Computed values

| compound | space group | system | functional | remark | result |
|---|---|---|---|---|---|
| vacancy-compensated C-doped tetragonal Hf<sub>0.5</sub>Zr<sub>0.5</sub>O<sub>2</sub> (P42/nmc), with C on 3.12% of anion sites and vacancies on 3.12% of O sites | - | no applied stress, one SQS realization with cell contents Hf<sub>16</sub>Zr<sub>16</sub>C<sub>2</sub>O<sub>60</sub> | r2SCAN+rVV10 | this method missed its lab check | mean static dielectric constant at fixed strain 42.1; smallest eigenvalue of the static ε<sub>r</sub> tensor at zero strain change 20.4; intermediate principal component of the static permittivity tensor (clamped) 48.2; highest principal static k value at fixed strain 57.7 |
| amorphous Ga-Zn-O with Ga:Zn = 1:2 | - | Zn atom (bonded to 4 O; 3.53 Å from the defect) at an O vacancy holding one H (charge -1; as H on metal; the missing O was bonded to 4 Zn; nearest metals Zn at 1.8 Å, Zn at 1.8 Å, Zn at 2.0 Å, Zn at 2.2 Å and Ga at 3.1 Å) | HSE06 on r2SCAN geometries | such values missed their lab check; a learned potential made the glass; it may ionize in a larger cell; metals trap two of the electrons, and in HSE06 such forms are almost never as stable as charge +1 | C_Q(⁶⁷Zn) -20.4 MHz |
| wurtzite aluminium nitride | - | Ti<sub>Al</sub>-Y<sub>Al</sub> associate, ground-state configuration in each charge state | HSE06 | not checked against measurements | change in defect formation energy at -1.5% volumetric strain under hydrostatic deformation, charge state +1, Fermi level at the VBM 300 meV; change in defect formation energy at +1.5% volumetric strain under hydrostatic deformation, charge state +1, Fermi level at the VBM -290 meV; formation enthalpy change of the defect in charge state +1 with -2% equibiaxial strain in the (001) plane, Fermi energy at the valence-band edge 555 meV; formation enthalpy change of the defect in charge state +1 with +2% equibiaxial strain in the (001) plane, Fermi energy at the valence-band edge -576 meV; strain-induced shift in formation energy for the lowest-energy defect orientation, uniaxial stress along [100], -1% strain, q = +1, E<sub>F</sub> = E<sub>VBM</sub> 86 meV; strain-induced shift in formation energy for the lowest-energy defect orientation, uniaxial stress along [100], +1% strain, q = +1, E<sub>F</sub> = E<sub>VBM</sub> -106 meV |
| isolated slab with 16 metal-atom layers built from bulk ferroelectric Pca21 Hf<sub>0.5</sub>Zr<sub>0.5</sub>O<sub>2</sub> in the (011) orientation | - | clean slab, c as the polar axis, Hf layers alternating with Zr layers | LDA on r2SCAN+rVV10 geometries | not checked against measurements | energy of the uncleaved crystal above the bulk monoclinic phase (space group P21/c) 43.3 meV per cation |
| β-Si<sub>3</sub>N<sub>4</sub>(0001) (NH<sub>2</sub>: 6.0 nm⁻², NH: 6.0 nm⁻²) | - | band of the less bonded N-H stretch of hydrogen-bonded NH2 bonded to Hf and Si (one mode per cell) at the reacting site after the step N-HfCl3* + NH3 → N-HfCl2(NH2)* + HCl (earlier: HfCl4 binds at N-H and loses Cl as HCl), 1.5 nm² surface cell | rev-vdW-DF2 | the product may have lower forms | bond length averaged over the stretching bonds 1.024 Å |
| SiO2 on Si0.75Ge0.25(001) strained to Si | - | Si dangling bond (backed by two Si and one Ge, a centre of the Pb family) near the interface, 0.9 Å into the Si0.75Ge0.25 from interface 1, total charge 0, reaction: Si-H + H2S → Si-SH + H2 | HISS | one path at one site in one model; not checked against measurements | transition-state energy relative to the isolated neutral passivated site and gas-phase H<sub>2</sub>S 2.38 eV |
| near-interface Ge dangling bond backed by three Ge, GeO<sub>2</sub> on Ge(001) | - | 0.9 Å into the Ge from interface 1, total charge 0, reaction: Ge-F + H2O → Ge-OH + HF | HSE06 | one path at one site in one model; an end point may not be fully relaxed; not checked against measurements | relative energy of the initial configuration (zero: neutral passivated defect alone + gaseous H<sub>2</sub>O) -0.08 eV; E<sub>FS</sub> relative to isolated neutral passivated site + H<sub>2</sub>O(g) 0.02 eV |
| second TS for breaking the Si-Si bond of Si(SiH<sub>3</sub>)F<sub>2</sub>-SiH<sub>3</sub> (model cluster for silicon) by F⁻ ion in water | - | 2 further explicit waters, etchant at 1 mol/L, associative path; at this point: Si-O forms and Si-Si breaks | ωB97M-V/SMD//B3LYP-D4 | - | Si(central)–Si(leaving) Wiberg index 0.08; IAO partial charge of the central Si 1.62 e; charge of the departing Si atom in the intrinsic atomic orbital basis -0.28 e; Wiberg bond index (WBI) for the incipient Si–O bond 0.08 |
| amorphous In-Ga-O with In:Ga = 3:1 | - | O atom (bonded to 4 In; 3.95 Å from the defect) at an O vacancy holding two H (charge +2; as one H on metal and a hydroxyl; the missing O was bonded to 2 In and 2 Ga; nearest metals Ga at 1.8 Å, In at 2.4 Å, Ga at 2.4 Å, In at 2.4 Å and Ga at 3.4 Å) | r2SCAN | not checked against measurements; a learned potential made the glass; without the cell's charged background, about 0.2 eV higher per unit of positive charge; with the core hole its sign may differ | initial-state O 1s core-level binding energy shift relative to the O average in the defect-free film -0.30 eV; initial-state chemical shift of the O 1s XPS binding energy from the same atom's defect-free value -0.20 eV |
| Ni2Si | Pnma | free-standing 0.47 nm diameter [100] nanowire, 8 atoms per repeat, as Ni5Si3 | r2SCAN | magnetic here, unlike the bulk, perhaps spuriously | mean change in bond length after relaxation, relative to the as-cut structure -2.2 %; maximum wire width measured from nucleus to nucleus 3.3 Å |
| reaction SiH3N(CH3)2* → SiH2N(CH3)2* + H* on Si-terminated tetragonal MoSi2(112) precovered with 3.6 (Cp) per nm² | - | supercell area of 1.65 nm² | harmonic transition-state theory on rev-vdW-DF2 | this method missed its lab check on clean surfaces' barriers; the layer rearranges into a higher form than its reference, and a lower one may exist; the search may have missed a lower arrangement of the layer; may be too fast, as any rise to the separated fragments isn't counted | log10(k<sub>f</sub>/s⁻¹) at 200 °C -1.6; log10(k<sub>f</sub>/s⁻¹) at 300 °C 0.4; log10(k<sub>f</sub>/s⁻¹) at 400 °C 1.9; log10(reaction probability per collision from the gas) at 300 °C, site blocking by the layer ignored -13.0 |
| TS(PtCl2(CO)2 + Si2Cl6 → Pt(SiCl3)Cl(CO)2 + SiCl4, gas-phase silylation) | - | on the singlet potential energy surface | ωB97X-D3(BJ) | - | Si-Cl distance (forming bond) 2.14 Å; BO_Mayer(Si–Cl) of the forming bond 0.86 |
| Co(CH<sub>2</sub>CHCH)(a) → Co(a) + CH<sub>2</sub>CHCH(a) on the (110) face of CoSi<sub>2</sub> exposing both Co and Si | - | - | optB88-vdW//rev-vdW-DF2 | this method puts whole depositions too far uphill | ΔE<sub>r</sub> (each adsorbed species calculated separately) -0.72 eV |
| I-covered TiN(100) at a coverage of 1.4 I atoms/nm², starting from the clean surface | - | 0.71 nm² supercell | r2SCAN+rVV10 | - | number of back bonds broken in the simulation cell 0 |
| pristine MgO(100) | - | C atom (in a molecule with no bond to the surface; bonded to 2 H and 2 C; one of 2 alike) of intact adsorbed Ru(EtCp)2, surface concentration Γ = 0.71 nm⁻² | r2SCAN+rVV10 | - | shortest C–H bond length 1.09 Å; longest C–H bond length 1.10 Å; smallest bond length d(C–C) 1.50 Å; maximum C–C bond length 1.52 Å; vertical position with respect to the top non-H surface atom prior to adsorption 4.5 Å |
| Au | Fm-3m | F trapped at a vacancy, F next to 12 Au | PBEsol on rescaled r2SCAN geometries | not checked against measurements | ZPE-uncorrected E<sub>bind</sub>(F_i–vacancy) with attraction taken as positive 1.74 eV |